Simulation summary

At the PBE level, ordered Al₀.₅In₀.₅P₀.₅Sb₀.₅ (space group Pmm2) shows a frequency of the lowest Γ-point optical mode (negative values denote imaginary frequencies) of 66.34 cm^-1.
At the PBEsol level, an atomically thin sheet of GeSe (uniaxially strained by +3% along a shortest lattice vector) shows an a-axis length of 4.062 Å, a lattice parameter b of 3.989 Å, a mean NN distance of 2.492 Å, a thickness d from the bottommost to the topmost atom of 2.639 Å, a d_min(Se–first shell) of 2.492 Å and a d_max from Se to its first coordination shell of 2.704 Å.
Experimentally, Cu3Al (phase not stated) has a formation enthalpy of -16.8 kcal/mol (298 K). At the WC level, D03 Cu₃Al (remark: doubtful: it includes the strain energy of another functional's geometry) shows a heat of formation of -0.18 eV per atom.
According to PBE, TaN (tantalum nitride) (space group P6₃mc) (at 8 gigapascals) has a density of states N(E) averaged over approximately E_F ± 0.2 eV of 0.203 states/eV per atom.
At the PBE+D3(BJ) level, GaBNP (space group P6̄m2) ((0001) in-plane biaxial strain of +1%) shows an a-axis length of 3.233 Å, a lattice constant c of 6.952 Å, a density ρ of 3.312 g cm⁻³, a mean NN distance of 1.866 Å, a d_min(B–first shell) of 1.866 Å and a d_max from B to its first coordination shell of 1.866 Å.
According to PBE, vacancy-ordered double perovskite Rb₂SnBr₆ (in the unit cell of Cs₂SnBr₆) has a calculated bandgap energy of 1.16 eV.
According to PBE+D3(BJ), Al2NP (space group R3m) has a single-crystal elastic constant C44 of 52.36 GPa.
At the PBE level, FeCoB₂ (iron cobalt boride) (space group Amm2) shows a density of states N(E) averaged over approximately E_F ± 0.2 eV of 0.632 states/eV per atom, a Fermi velocity averaged over the Fermi surface of 2.053 10⁵ m/s, a spin polarization near E_F of -32.34 % and a largest local magnetic moment (spin contribution) of 1.010 μ_B.